DFT results

[DFT-r2SCAN] Ba4Hf3O10 [#139]: nearest neighbours (Hf–O) = 2.08 Å, nearest neighbours (Ba–O) = 2.66 Å
[DFT-HSE06] BeSnSb2 [#122], (1 1 0) facet, outermost layer Sb, subsurface BeSn, from the bulk band edges: electron affinity = 4.24 eV
[r2SCAN+rVV10] NpBr3 [#63]: exfoliation energy = 15.5 meV/Å², exfoliation energy = 73 meV/atom, layer ionisation energy = 5.79 eV
[r2SCAN+rVV10] Te3SeO8 [#2], (1 0 1) facet, outermost layer Te, subsurface O: empty surface states below conduction bottom = 0.46 eV, tensile surface stress averaged over directions = 0.0 N/m
[DFT-r2SCAN] β-Mg2V2O7, paired Mg-on-V and V-on-Mg antisites, charge: 0: energy to exchange two nearby atoms = 2.91 eV
[r2SCAN+rVV10] LaCeBr4 [#10], (1 0 -1) facet, outermost layer a half-occupied layer of Br, subsurface a half-occupied layer of Ce, a half-occupied layer of Br and LaBr2: moment within spheres of topmost atoms (Ce) = 1.42 μB
[DFT-r2SCAN] Rb4Au7Sn2 [#166], (0001) facet, outermost layer Rb, subsurface Sn: outer atoms move out from slab middle (Rb) = -0.03 Å
[DFT-r2SCAN] NaPr2OsO6 [P21/c], (010) surface, ending in O over O and Pr: outer atoms move out from slab middle (O) = -0.26 Å
[r2SCAN+rVV10] ZrTe [P4/nmm]: computed band gap with spin-orbit coupling = 0.00 eV
[PBE0] B4 ZnO, nearest-neighbor Mg(Zn)–N(O) pair: binding energy (positive if they attract) (Mg_Zn(0) + N_O(0) → Mg_Zn–N_O(0)) = -0.17 eV, binding energy (positive if they attract) (Mg_Zn(0) + N_O(-1) → Mg_Zn–N_O(-1)) = -0.34 eV
[DFT-HSE06] corundum (Al2O3), nearest-neighbor Si(Al)–Vac(Al) pair (remark: Si_Al–v_Al(-4) may not be converged; Si_Al–v_Al can rearrange into a lower defect; v_Al can rearrange into a lower defect): binding energy (positive if they attract) (Si_Al(-1) + v_Al(-3) → Si_Al–v_Al(-4)) = -0.37 eV
[DFT-r2SCAN] PuIr2Si2 [#129], (0 0 1) facet, outermost layer Pu, subsurface Ir and, on the other side, outermost layer Si, subsurface 2 Ir: mean surface energy = 1.70 J/m², mean tensile surface stress averaged over directions = 1.2 N/m
[r2SCAN+rVV10 with HSE06 band edges] Y2ZnSe4 spinel, Vac(Se) center (remark: further charges may be stable): transition level above valence band (+2/+1) = 1.00 eV, transition level below conduction band (+2/+1) = 0.06 eV, transition level above valence band (+1/0) = 1.04 eV, transition level below conduction band (+1/0) = 0.01 eV
[DFT-HSE06] V2O5 [#62], (0 0 1) facet, outermost layer a half-occupied layer of O, subsurface O, O, V, 2 O, V, V, 2 O, V, O, O, 2 O and O, from the bulk band edges: electron affinity = 6.24 eV [measured: V2O5 (Pmmn): electron affinity = 6.46 eV]
[DD-RSH-CAM] Tb3ONSe2 [C2/m], Mg on Tb's site, site 4i at 0.19 0 0.68 (remark: further charges may be stable; 4f levels left out): transition level above valence band (0/-1) = 0.75 eV, transition level below conduction band (0/-1) = 2.54 eV
[r2SCAN+rVV10] C10H14CdN4O4 [P-1], (011) surface, ending in H over H (out of NH2), C, C (out of CN), C, H, N (out of CN), NH (out of NH2), H and C: tensile surface stress averaged over directions = 0.1 N/m
[DFT-r2SCAN] Fe3Ge4 [C2/m], (31-2) surface, ending in Ge over Fe: moment within spheres of topmost atoms (Fe) = 2.78 μB
[DFT-r2SCAN] magnetite (Fe3O4) [#227], (1 0 0) facet, outermost layer Fe, subsurface Fe2O4: work function = 3.75 eV [measured: Fe3O4 (magnetite, Fd-3m): work function = 5.2 eV (approximate value)]
[r2SCAN with HSE06 band edges] Os2Si3 [Pbcn], In on Si's site, site 8d at 0.13 0.4 0.4, in the growth that favours it most: formation energy with Fermi level at valence band top (charge 0) = 1.90 eV, formation energy with Fermi level at valence band top (charge -1) = 1.91 eV
[DFT-r2SCAN] Mg3Au2Sn [#123], (0 0 1) facet, outermost layer a half-occupied layer of Sn, subsurface Mg: outer atoms move out from slab middle (Sn) = -0.32 Å
[DFT-r2SCAN] BaBi2Ta2O9 [#139], (0 0 1) facet, outermost layer 2 O, subsurface Ta, from the bulk band edges: electron affinity = 4.04 eV
[DFT-HSE06] Pt(SO4)2 [#14]: computed layer band gap = 0.90 eV
[DFT-r2SCAN] La3Ir2 [R-3], (0001) surface, ending in half a plane of La over 3 La: outer atoms move out from slab middle (La) = 0.03 Å
[r2SCAN+rVV10] Tl6SCl4 [P4/mnc], (100) surface, ending in half a plane of Tl2S over Tl: outer atoms move out from slab middle (Tl) = -0.04 Å, outer atoms move out from slab middle (S) = -0.06 Å